First-principles data

* orthorhombic TaNbN2 (Pmm2), ordering with Pmm2 symmetry, 25% of pairs unlike: DFT-PBEsol DOS near E_F (about ±0.4 eV) 0.138 states/eV per atom
* orthorhombic Ta5CoRu5Pt (Imm2), sheared by +6.75% between the [010] and [001] axes: hybrid DFT (HSE06) DOS near E_F (about ±0.4 eV) 0.479 states/eV per atom
* trigonal Sc9Al3O2 (P-3m1), -1.2% [11-20] uniaxial strain: DFT-PBEsol (remark: doubtful: the average over energy may be far from the value at the Fermi level itself, and can even change the other way) DOS near E_F (about ±0.4 eV) 0.840 states/eV per atom
* monoclinic Hf2Zr2Se7Te (Cm), +2% [001] uniaxial strain: rVV10 DOS near E_F (about ±0.4 eV) 0.189 states/eV per atom, energy difference ΔE with respect to the unstrained lattice 3.011 meV/atom, uniaxial normal stress (compression negative) 1.819 GPa
* orthorhombic Mn5FeC2 (Pmn21), pressurized to 4 GPa: LAK DOS near E_F (about ±0.4 eV) 1.080 states/eV per atom
* trigonal In4Ga2N3As3 (P3m1), (0001) in-plane biaxial strain of +1.5%: DFT (r2SCAN) DOS near E_F (about ±0.4 eV) 0.113 states/eV per atom, energy difference ΔE with respect to the unstrained lattice 4.069 meV/atom, half-trace of the in-plane stress tensor (compression negative) 2.147 GPa
* tetragonal Sn4Ta4TeSe3 (I4mm), +2% biaxial strain in (001), no Poisson relaxation: TASK DOS near E_F (about ±0.4 eV) 0.342 states/eV per atom
* orthorhombic Ti6NbAl5 (Cmmm): WC DOS near E_F (about ±0.4 eV) 0.900 states/eV per atom
* Y6PbGe3Si4 (P1), -4.5% biaxial strain in the (001) plane, other dimensions held: mBEEF DOS near E_F (about ±0.4 eV) 0.381 states/eV per atom
* monoclinic Sr2CaIrS6 (P21/c): SCAN+rVV10 DOS near E_F (about ±0.4 eV) 0.620 states/eV per atom
* monoclinic Pb5Si4C3 (Pm): hybrid DFT (HSE06) DOS near E_F (about ±0.4 eV) 0.204 states/eV per atom
* Re3Pt12Cu (P4/mmm), +3% shear strain between [001] and [100]: hybrid DFT (HSE06) DOS near E_F (about ±0.4 eV) 0.844 states/eV per atom, energy difference ΔE with respect to the unstrained lattice 5.335 meV/atom, stress in shear 3.829 GPa
* triclinic C12H10AgN12 (P-1): r2SCAN+D3(BJ) DOS near E_F (about ±0.4 eV) 0.080 states/eV per atom
* monoclinic ZrSnPtSe3Te3 (Cm), (100) in-plane biaxial strain of +1.6%: r2SCAN+rVV10 DOS near E_F (about ±0.4 eV) 0.197 states/eV per atom
* monoclinic Zr3PdNi3P4 (Pm), cell parameters taken from Zr3PdNi3As4: SOGGA DOS near E_F (about ±0.4 eV) 0.395 states/eV per atom
* cubic CaZn7O12 (Im-3), (001) in-plane biaxial strain of +3%: vdW-DF DOS near E_F (about ±0.4 eV) 0.920 states/eV per atom
* NbW2MoS8 (Pmm2), +2.4% shear strain between [001] and [100]: r2SCAN+D3(BJ) DOS near E_F (about ±0.4 eV) 0.265 states/eV per atom, energy difference ΔE with respect to the unstrained lattice 2.796 meV/atom, stress in shear 2.068 GPa
* orthorhombic Mg2In4AlZnSn4 (I222), (010) in-plane biaxial strain of -0.5%: DFT-PBEsol (remark: doubtful) DOS near E_F (about ±0.4 eV) 0.370 states/eV per atom
* Sn4S5Se2Te (P3m1), -0.75% uniaxial strain along [11-20]: SOGGA DOS near E_F (about ±0.4 eV) 0.162 states/eV per atom
* Be8HfSc3 (Fmmm): r2SCAN-L DOS near E_F (about ±0.4 eV) 0.625 states/eV per atom
* rhombohedral Al13C2 (R-3m): DFT-PBEsol DOS near E_F (about ±0.4 eV) 0.326 states/eV per atom, modulus of rigidity (Hill average) 19.25 GPa, E_VRH 52.87 GPa, elastic stiffness constant C11 90.85 GPa, elastic stiffness constant C12 53.17 GPa, elastic stiffness constant C13 54.24 GPa
* orthorhombic Ti12CO3N2 (Cmm2), pressurized to 7.5 GPa: DFT (r2SCAN) DOS near E_F (about ±0.4 eV) 0.493 states/eV per atom
* orthorhombic Zr3Bi2Ga (Cmcm): DFT-PBEsol DOS near E_F (about ±0.4 eV) 0.863 states/eV per atom, modulus of rigidity (Hill average) 34.26 GPa, E_VRH 91.86 GPa, ν (Hill average) 0.341, longitudinal wave speed c_L in a polycrystal 3.947 km/s, transverse elastic wave velocity in the polycrystal 1.940 km/s
* trigonal Ti3TaAl2N2 (P3m1): TM DOS near E_F (about ±0.4 eV) 0.420 states/eV per atom